DFT results

GGA-PBEsol predicts that rutile-type IrO2(100) surface (film thickness 9.0 Å) has a near-Fermi-level density of states (DOS, window half-width ≈ 0.2 eV) of 0.716 states/eV per atom.
SevenNet-0 (machine-learned potential) gives InAlSbBi(11-20) surface (#160) (film thickness 6.9 Å) a surface formation energy of 0.32 J/m^2.
GGA-PBE gives Te substituting for S (site 2 of 3) in wurtzite-stannite Cu2CdGeS4 (Pmn21) (1 in 16) a unit cell dimension a of 7.842 angstrom, a cell parameter along the b axis of 6.649 angstrom, a lattice parameter c of 6.420 angstrom, an average of the 4 shortest interatomic distances from the doping site of 2.618 angstrom and a ΔV_atom/V_atom of 2.481 %.
GGA-PBE predicts that the (100) surface of Nb2AsP (Imm2) (10.2 Å film) has a vacuum work function of 4.57 eV.
GGA-PBEsol gives CdAgLi2(100) surface (#216) (film thickness 4.6 Å) a surface formation energy of 0.76 J/m^2.
GGA-PBE predicts that P substituting for S (next to 1 Mo and 2 Ta) in a sheet of TaMoS4 (6.25% P) (remark: doubtful) has a vacuum work function of 5.93 eV.
PBE+D3(BJ) gives ordered Ga0.4Al0.6Sb(010) surface (#8) (film thickness 6.6 Å) an ionization energy of 4.85 eV.
MACE-MPA-0 (machine-learned potential) gives Sb substituting for W (site 2 of 4) in W4SeTe7 (P3m1) (1 in 12) (remark: doubtful: it includes the strain energy of another functional's geometry) a ΔE_sub of 2.46 eV.
rVV10 predicts that a sheet of SnVS4 (#12) (2-layer slab) has an average nearest-neighbor distance of 2.413 angstrom, a height difference Δz between the highest and lowest atoms of 8.589 angstrom and an avg. interlayer spacing of 5.636 angstrom.
GGA-PBE gives the (010) surface of marcasite FeTe2 (Pnnm) (6.3 Å film) (remark: doubtful) an average nearest-neighbor distance of 2.495 angstrom, a film thickness measured between the outermost atomic centers of 5.056 angstrom and a minimum interatomic distance of 2.461 angstrom.
PBE+D3(BJ) predicts that neutral N on the Br site (NBr) in HfNBr (#59) (calculated in a cell of 24 atoms) has an average outward displacement of the defect's nearest neighbors of -0.031 angstrom and a maximum atomic displacement in the host lattice of 0.070 angstrom.
GGA-PBEsol gives CuNi2Co (#25) an enthalpy of formation of 0.06 eV/atom.